At the r²SCAN level, C1 N1 Ti1 V1 (R3m) (at 2.5 GPa) shows a volume change of -0.812 %.
At the r2SCAN+rVV10 level, ReNCl4 (I4) (at 6 GPa) shows a volume change of -16.60 %.
At the r²SCAN level, Cl8 In1 K2 Tl1 (I-4) (at 2 GPa) shows a volume change of -9.600 %.
According to r²SCAN, GaN (P42/mnm) (at 8 GPa) has a volume change of -3.967 %.
According to HSE06, Sr2Ag2PAs (P-6m2) (at 3 GPa) has a volume change of -5.004 %.
At the PBEsol level, Br1 Cd2 Cl1 F4 Rb2 (I4mm) (at 1 GPa) shows a volume change of -3.404 %.
At the r²SCAN level, Ba1 Bi2 O6 Zr1 (R-3) (at 1.5 GPa) shows a volume change of -2.305 %.
At the r2SCAN+D3(BJ) level, tetradymite-type Bi2Se2Te (at 3 GPa) shows a volume change of -6.745 %.
According to r2SCAN+D3(BJ), C1 Se1 (Pnma) (at 1 GPa) has a volume change of -12.66 %.
At the r²SCAN level, FeRh2In (P4/mmm) (at 9 GPa) shows a volume change of -4.269 %.
At the r²SCAN level, Ga2 In1 P1 Sb2 (P3m1) (at 2 GPa) shows a volume change of -3.367 %.
At the r²SCAN level, GeS2 (I-42d) (at 2 GPa) shows a volume change of -7.459 %.
According to r2SCAN+rVV10, PbZnSSe (P63mc) (at 2 GPa) has a volume change of -3.950 %.
According to r²SCAN, ordered Ga0.5Al0.5N (P4/nmm) (at 4 GPa) has a volume change of -1.477 %.
According to r²SCAN, YV2Ga2 (I4/mmm) (at 15 GPa) has a volume change of -10.02 %.
At the PBEsol level, Sr2CdO3 (I4/mmm) (at 8 GPa) shows a volume change of -6.577 %.
At the r²SCAN level, B2NP (P-4m2) (at 6 GPa) shows a volume change of -2.444 %.
According to r²SCAN, Al2 C1 S1 (P-4m2) (at 1.5 GPa) has a volume change of -1.184 %.
At the r²SCAN level, ordered Sc0.5Al0.5N (R-3m) (at 8 GPa) shows a volume change of -3.106 %.
According to r²SCAN, Bi1 In4 Sb3 (I4mm) (at 0.5 GPa) has a volume change of -2.000 %.
According to r²SCAN, As2 Cs1 K2 Rb3 (P3m1) (at 3 GPa) has a volume change of -14.92 %.
According to HSE06+D3, CdI2-type HfS2 (at 8 GPa) has a volume change of -15.48 %.
According to r2SCAN+D3(BJ), Hf1 Pt1 S1 Se3 (P3m1) (at 1.5 GPa) has a volume change of -4.063 %.
According to r²SCAN, Al1 Cd2 Li1 Se4 (I-4) (at 8 GPa) has a volume change of -12.32 %.